Calculated properties

compound & space group & case & theory & remark & result \\
\hline
HfZrB4 & P6/mmm & - & HSE06 & - & cell volume per atom 10.0 Å³ per atom \\
Pb2TeBr2 & R-3m & on the lattice of Pb2TeI2 & rVV10 & - & calculated direct band gap 1.627 eV \\
hexagonal AuZn$_{5}$ & P$\bar{6}$2m & at p = 7.5 GPa & PBEsol & - & density of states N(E) averaged over approximately E$_{F}$ ± 0.2 eV 0.158 states/eV per atom \\
W3Mo2Ru & P4/mmm & - & PBEsol+DMFT & - & calculated electronic band gap 0.00 eV \\
Mg4ZnSSe4 & R3m & - & r2SCAN & - & calculated direct band gap 2.582 eV \\
triclinic Br$_{2}$ClGa & P1 & - & HSE06+D3(BJ) & - & calculated direct band gap 4.212 eV \\
Ta2WMoC2 & Pm & - & HISS & - & density of states N(E) averaged over approximately E$_{F}$ ± 0.2 eV 0.352 states/eV per atom \\
orthorhombic BeCdSSe & Pmn2$_{1}$ & +1.6% (001) biaxial strain & HSE06 & - & calculated direct band gap 2.944 eV \\
orthorhombic Nb$_{4}$Pt & Fmmm & in the unit cell of Nb$_{4}$Ni & r2SCAN+rVV10 & - & density of states N(E) averaged over approximately E$_{F}$ ± 0.2 eV 0.937 states/eV per atom \\
cubic AlNbO$_{6}$Pb$_{2}$ & Fm$\bar{3}$m & - & SOGGA & - & hole effective mass (harmonic mean over directions) 0.411 mₑ; G$_{VRH}$ 97.09 GPa; isotropic Young's modulus in the Voigt–Reuss–Hill (VRH) scheme 248.5 GPa; elastic stiffness constant C$_{11}$ 298.1 GPa; elastic stiffness constant C$_{12}$ 132.7 GPa \\
triclinic CdHg$_{5}$S$_{2}$Se$_{4}$ & P1 & +0.5% (001) biaxial strain & r2SCAN & without LO-TO splitting & highest phonon wavenumber at q = 0 (without LO–TO splitting) 261 cm^-1 \\
cubic CdPd & Pm$\bar{3}$m & - & r2SCAN & without LO-TO splitting & highest phonon wavenumber at q = 0 (without LO–TO splitting) 162 cm^-1 \\